Simulation summary

At the r²SCAN with semicore states level, an O atom (bonded to 1 In and 3 Zn at 2.02 to 2.16 Å) in amorphous 5:1:6 indium-gallium-zinc oxide (sample 4, generated by quenching, no defect introduced) (remark: such values missed their lab check; a learned potential made the glass) shows a quadrupole coupling C_Q of ¹⁷O of 3.38 MHz.
According to ωB97X-D3(BJ), the gas-phase protolysis WF6 + (CH3)2NNH2 → W(CH3N(CH3)NH)F5 + HF has an activation entropy at 298 K and 1 bar (from separated reactants, singlet path) of -186.7 J/(mol K) and a zero-point contribution to the activation enthalpy (from separated reactants, singlet path) of -1.2 kJ/mol.
At the r²SCAN + T-matrix and Boltzmann transport level, P_{N} in wurtzite indium mononitride (charge state 0, defect concentration 1×10²⁰ cm⁻³, orientational average) (remark: this method missed its lab check) shows a reduction of the lattice thermal conductivity at 300 K of 41 % and an added thermal resistivity at 300 K of 5.9 m K/kW.
At the RPBE//r²SCAN+rVV10 level, the reaction H(surface) + 1/2 F2(g) → F(surface) + 1/2 H2(g) on Si(100)-(2×1):H (one H on each dimer atom) with 0.8 H per nm² replaced by F (1.18 nm² surface cell) (remark: r2SCAN+rVV10 missed its lab check on metals) shows a mean reaction energy (from zero up to this coverage) of -3.55 eV.
According to r²SCAN on r²SCAN+rVV10 geometries, one H2O molecule in amorphous silicon oxycarbide with 9% C and no H (modelled as Si42C10O64) (at one cell's lowest site, centred 2.11 Å from the nearest atom of the undisturbed glass, closest contact O to Si 1.85 Å) (remark: not checked against measurements; the glass is a bond-switching model; for the intact gas, which may also react with the glass) has a solution energy (from the free gas, negative if bound) of -0.68 eV.
At the r²SCAN on r²SCAN+rVV10 geometries level, the reaction Si-O + NH3 → Si-NH2 + H-O of one molecule with one Si-O bond in phosphorus-doped oxide (PSG) with 1 P per 8 Si (Si₃₂P₄O₇₄ cell) (at one 1.63 Å bond picked for a low transition state and for a low product, with the attacked Si bonded to 4 O, and the leaving O to 1 P and 1 Si at an angle of 155° to the bond) (remark: not checked against measurements; the glass is a bond-switching model) shows an energy of the molecule beside the bond before it reacts (relative to the free gas and the empty glass) of -0.49 eV.
At the r²SCAN-D4//ωB97X-D3(BJ) level, the gas-phase dissociative ionization e⁻ + SeH(NEtMe) → SeH + NEtMe⁺ (rearranged) + 2 e⁻ (remark: not checked against measurements) shows a thermochemical threshold energy at 0 K of 7.17 eV.
At the optB88-vdW//rev-vdW-DF2 level, the reaction RuCp2* + H* → Ru(Cp)* + CpH* on Ru(10-15) (remark: this method puts whole depositions too far uphill) shows a reaction energy (each species adsorbed separately) of -1.35 eV.
At the PBEsol + Boltzmann transport level, CsCl-type rhodium aluminide (remark: the same calculation in r2SCAN missed its lab check) shows a phonon-limited resistivity at 295 K of 4.23 μΩ cm, a phonon-limited resistivity at 373 K of 5.57 μΩ cm and a phonon-limited resistivity at 673 K of 10.5 μΩ cm.
According to r²SCAN+rVV10//rev-vdW-DF2, cleavage of adsorbed cyclo[CH(SiCl₃)CHCHCHCH] into adsorbed cyclopentadienyl and adsorbed SiCl₃ on the mixed Co/Si-terminated CoSi₂(110) surface (remark: not checked against measurements) has a reaction energy (each species adsorbed separately) of -0.49 eV.
According to PBEsol (partly with r²SCAN force constants) + T-matrix and Boltzmann transport, Mo_{Al} in zinc-blende aluminum monophosphide (q = +1, 2 unpaired spins, without phonon-carrier scattering) (remark: the same calculation in r2SCAN missed its lab check on dopants that give free carriers; the defect's scattering is probably a little low; leaves out scattering by the defect's spin or reorientation) has a threshold defect concentration (lowering the lattice thermal conductivity at 300 K by 10%) of 4.3e+18 cm⁻³ and a threshold defect concentration (lowering the lattice thermal conductivity at 300 K by 50%) of 8.9e+19 cm⁻³.
At the B2GP-PLYP-D3(BJ)//ωB97X-D3(BJ) level, the gas-phase dissociative electron attachment e⁻ + SnMe3(CH2tBu) → SnMe3 + CH2tBu⁻ (remark: not checked against measurements) shows a thermochemical threshold energy at 0 K of 2.85 eV.
According to r²SCAN+rVV10, single Al atom on freestanding 1T-TiS₂ monolayer with two S vacancies at nearest sites on opposite faces (relaxed adsorbed position, 46 atoms per periodic cell of the sheet) has a work function (on the atom's side) of 5.29 eV.
According to r²SCAN, an In atom (bonded to 6 O; to 5 O without the defect; 3.83 Å from the defect) at interstitial H (charge -1; as H on metal; nearest metals Ga at 1.7 Å, Zn at 1.8 Å, Zn at 2.1 Å, Zn at 3.3 Å and Ga at 3.7 Å) in underdense amorphous InGaZnO₄ of density 5.53 g/cm³ (remark: not checked against measurements; a learned potential made the glass; usually not the lowest form at this charge; includes a lasting rearrangement of the glass; without the cell's charged background, about 0.2 eV higher per unit of positive charge; with the core hole its sign may differ) has an initial-state In 1s binding-energy shift (relative to its element's mean in the defect-free film) of -0.24 eV and an initial-state In 1s binding-energy shift (relative to the same atom without the defect) of -0.27 eV.
At the r²SCAN+rVV10 level, the etch step (*N)SiF3 + F2(g) → *NF + SiF4(g) (F2 breaking the last Si-N back bond; once the site has reacted with 2 HF) on amorphous Si3N4 with 4.3 F and 4.3 NH per nm² (at the Si that starts bonded to F at 1.57, F at 1.58, F at 1.58 and N at 1.67 Å, whose 1.67 Å bond breaks, 1.16 nm² cell) (remark: one patch of a glass that a learned potential made; one site of one small amorphous model; the surface is metastable, as it has a lower form) shows a highest occupied level of the slab (before the step, relative to vacuum) of -6.19 eV and a lowest unoccupied level of the slab (before the step, relative to vacuum) of -1.98 eV.
According to CCSD(T)//ωB97X-D3(BJ), the gas-phase dissociative ionization e⁻ + AlCl3(SMe2) → AlCl3 + Me2S⁺ + 2 e⁻ (remark: not checked against measurements) has a thermochemical threshold energy at 0 K of 9.89 eV.
According to transition-state theory on rev-vdW-DF2//r²SCAN+rVV10, a full inhibitor layer of aniline (bound by aniline → aniline*) on a-Al₂O₃ with 7.2 F/nm² (surface cell area 1.11 nm², 0.9 molecules nm⁻²) (remark: r2SCAN+rVV10 missed its lab check on layers' densities and losses; one more molecule would fit; one patch of a glass that a learned potential made; the slab has a lower form) has a log10 of the rate constant of molecular desorption in s⁻¹ (150 °C) of -2.5, a log10 of the rate constant of molecular desorption in s⁻¹ (250 °C) of 1.5, a log10 of the rate constant of molecular desorption in s⁻¹ (350 °C) of 4.2 and a log10 of the rate constant of molecular desorption in s⁻¹ (450 °C) of 6.1.
At the PBEsol ΔSCF on r²SCAN+rVV10 geometries level, an N atom (in C8H14HfNO; bonded to 2 C and Hf) of the adsorbed product of the step O-Hf(C5H5)(NMe2)2* + MeOH → O-Hf(C5H5)(NMe2)(OMe)* + HNMe2 (earlier: HfCp(NMe2)3 binds at O-H and loses NMe2 as HNMe2) on α-cristobalite SiO₂(101) slab with single (Q3) silanols at a coverage of 4.9 nm⁻² (adsorption density 0.61 nm⁻²) (remark: its lab check passed, but had no case like this; the product may have lower forms) shows a core-level N 1s binding energy (from the vacuum level of the adsorbate-free surface, calibrated to one measured line) of 403.36 eV.
According to ωB97M-V/SMD//B3LYP-D4, the reaction Si(OH)₃-SiH₂OH + HF (Si-Si cleavage, aqueous, Si cluster model) (explicit solvation by 3 further H2O, 1 mol dm⁻³ etchant, by an associative mechanism) (remark: this method missed its lab check) has a gas-phase electronic part of the Gibbs energy barrier at 25 °C of 5.8 kJ/mol, a continuum solvation part of the Gibbs energy barrier at 25 °C of 1.3 kJ/mol, a zero-point part of the Gibbs energy barrier at 25 °C of 15.5 kJ/mol, a thermal enthalpy part of the Gibbs energy barrier at 25 °C of -4.8 kJ/mol and an entropic (-TΔS) part of the Gibbs energy barrier at 25 °C of 61.1 kJ/mol.
At the optB88-vdW//rev-vdW-DF2 level, SiH₂Cl₂/Mo₅Si₃(110) (Si-terminated) (remark: the same calculation in rev-vdW-DF2 missed its lab check) shows an adsorption energy (negative if bound) of -1.27 eV and a formation energy (against HCl(g), SiH4(g) and H2(g)) of -2.92 eV.
According to r²SCAN+rVV10, a shorted metal-ferroelectric-metal structure of Pca2_1 Hf₀.₅Zr₀.₅O₂(111) with Ru(0001) as top and bottom electrodes (6 cation planes thick, ordered alloy, hcp Ru strained to fit the film, abrupt single-domain model, polarization counted from cubic fluorite, with 1/2 N added for each outermost cation at its top interface, polarized toward the top interface, at the interface that the polarization points away from) (remark: not checked against measurements) has a distance from the film's outermost cations to the electrode's first plane of 2.89 Å, a buckling of the electrode's first plane of 0.15 Å, a Bader charge of the nearer half of the electrode of 1.41 e/nm², a mean Bader charge of the film's outermost O of -1.24 e and a greatest height of the film's O beyond its outermost cations of 0.98 Å.
At the RPBE level, adsorbed methanol on the bare (111) surface of nickel (molecular adsorption, coverage 1.20 nm⁻²) (remark: the same calculation in r2SCAN+rVV10 missed its lab check) shows an adsorption energy (negative if bound) of -0.07 eV.
According to optB88-vdW//r²SCAN+rVV10, the reaction Hf(NMe2)4 → C8H23HfN4* + H* (by C-H scission; Hf(NMe2)4 = tetrakis(dimethylamido)hafnium) at a full inhibitor layer of butyl(dimethylamino)dimethylsilane (bound by SiMe2(nBu)(NMe2) → SiC8H20N* + ½ H2; 1.3 per nm²) on clean Cu(111) (1.48 nm² supercell) (remark: not checked against measurements) has a transition-state energy (relative to the separated reactants) of 0.31 eV, an activation barrier (from the adsorbed state) of 1.40 eV and a reaction energy (from the separated reactants to the adsorbed products) of 0.03 eV.
At the r²SCAN + Boltzmann transport with a constant mean free path level, NbNiP [Pnma] (r2SCAN cell and atomic positions, with c > a > b) (remark: not checked against measurements) shows a transverse orbital magnetoresistance Δρ/ρ (averaged over three axes, with field times mean free path at 100 T nm) of 6.9 %, a transverse orbital magnetoresistance Δρ/ρ (averaged over three axes, with field times mean free path at 1000 T nm) of 190 %, a longitudinal orbital magnetoresistance Δρ/ρ (averaged over three axes, with field times mean free path at 100 T nm) of 3.8 % and a longitudinal orbital magnetoresistance Δρ/ρ (averaged over three axes, with field times mean free path at 1000 T nm) of 42 %.
According to rev-vdW-DF2, HCOOH on Ir(111) with one fcc-hollow O per four surface Ir atoms in a (2×2) arrangement (molecular adsorption, coverage 0.98 nm⁻²) (remark: not checked against measurements) has an adsorption energy (negative if bound) of -0.92 eV.
According to r²SCAN + Boltzmann transport, A15 GeMo₃ (remark: this method missed its lab check) has a phonon-limited resistivity at 295 K of 15.1 μΩ cm, a phonon-limited resistivity at 373 K of 19.6 μΩ cm and a phonon-limited resistivity at 673 K of 36.4 μΩ cm.
At the RPBE ΔSCF on r²SCAN+rVV10 geometries level, a surface Al atom (bonded to 8 Al, and to F of the adsorbate; 0.2 Å above the adsorbate-free surface's top heavy atom; one of 2 alike) beside the adsorbed product of the step MoF6 → MoF5* + F* on bare Al(111) (coverage 0.91 per nm²) (remark: its lab check passed, but had no case like this; the product may have lower forms) shows a core-level Al 2p3/2 binding energy (from the Fermi level, calibrated to one measured line) of 73.19 eV and a core-level Al 2p3/2 binding-energy shift (relative to the substrate's own line) of 0.54 eV.
At the r²SCAN+rVV10 level, the ligand transfer Cl* + HI → I* + HCl, which hands I to a top Ni atom (originally bonded to 5 Cl) on NiCl2(10-14) (1.44 nm² cell) (remark: the saddle may be that of another motion) shows a Bader charge of the reacting Ni atom at the transition state of 1.11 e, a Bader charge of the reacting Cl atom at the transition state of -0.45 e, a Bader charge of the reacting H atom at the transition state of 0.30 e and a Bader charge of the reacting I atom at the transition state of -0.32 e.
At the LC-ωPBE-D3(BJ)/SMD//B3LYP-D4 level, the aqueous oxidation of the Si-Si bond of SiH(GeH3)(SiH3)-SiH3 (a cluster model of SiGe) by H2O2 (3 further explicit waters, etchant at 1 mol/L, multistep oxidation) (remark: this method missed its lab check; the change with temperature is unreliable) shows a log10 of the Eyring rate per bond in s⁻¹ (80 °C, 1 mol/L of etchant) of -11.6.
At the LAK on r²SCAN geometries level, SiGe (F-43m) with Sn on 3.12% of the Ge sites (7.3×10²⁰ cm⁻³) (ordered alloy, periodic array of neutral dopants, at the undoped r2SCAN lattice, no spin-orbit coupling) (remark: the same calculation in HSE06 missed its lab check) shows a theoretical change in the band gap on doping (between the host-like band edges) of -0.025 eV.
According to ωB97M-V/SMD//B3LYP-D4 with no outer waters, the [B(H₃SiO₄)(OH)₃]⁻ anion in water (tetrahedral, singlet, ligand bound by 1 O, protonated at O ×3; ligand, in any protonation state: silicate) has a HOMO energy of -10.129 eV, a LUMO energy (may be a diffuse state) of 0.655 eV, a continuum solvation energy of -305.0 kJ/mol and a dipole moment (about the center of mass) of 3.79 D.
At the r²SCAN+rVV10 level, a free-standing (101) film of 12 cation layers cut from polar orthorhombic (Pca21) HfO2 (polar axis c, with 3 H2O taken up on each face and 1 × (H⁺ taken off on the positive face and H⁺ added on the negative face) per 36 Å² cell) (remark: not checked against measurements; some molecules are loosely bound and turn easily; sensitive to the arrangement of H) shows a vacuum level at the polarization's positive face minus that at its negative face of 1.17 eV and a change in ionisation energy from the bare film (from the bulk band edge, mean of both faces) of -0.36 eV.